2H-SiC [P63mc], at 4 GPa by GGA-PBEsol => change in volume -1.720 %
α-GeTe, 4 GPa by r²SCAN => change in volume -9.071 %
alpha-AlH3, 4.5 GPa by GGA-PBEsol => change in volume -9.259 %
delafossite ScCuO2 [R-3m], at 5 GPa by GGA-PBEsol => change in volume -3.275 %
wurtzite ZnSe [P6_3mc, #186], 2 GPa by GGA-PBEsol => change in volume -2.813 %
tetragonal LaOCl [P4/nmm, #129], 4.5 GPa by GGA-PBEsol => change in volume -4.836 %
CuInTe2 [I-42d], at 3 GPa by GGA-PBEsol => change in volume -5.009 %
hexagonal close-packed Y, 1.5 GPa by GGA-PBEsol => change in volume -3.373 %
GaAlSb2 [P-4m2], at 4 GPa by GGA-PBEsol => change in volume -6.303 %
trigonal CaZn2Sb2 [P-3m1, #164], 1 GPa by r²SCAN => change in volume -1.921 %
CaC2-I, 20 GPa by r²SCAN => change in volume -19.39 %
rutile IrO2, 1.5 GPa by GGA-PBEsol => change in volume -0.506 %